DFT results

formula  case  functional  Q_Bader (mean, before modification) of surface Ti that ends up bonded to 1 added Br [e]  mean QTAIM (Bader) atomic charge of surface Ti in the modified surface, 1 added Br attached [e]  initial mean bond distance to back-bonded O neighbors, intact bonds, for surface Ti that takes up 1 added Br [angstrom]  mean bond distance from surface Ti carrying 1 added Br to its back-bonded O neighbors, intact bonds, after modification [angstrom]
initially bare TiO2-terminated tetragonal SrTiO3(001) surface with 2 Br in place of each of 0.8 O per nm²  surface unit cell of 1.21 nm²  r2SCAN+rVV10  2.29  2.23  1.926  1.929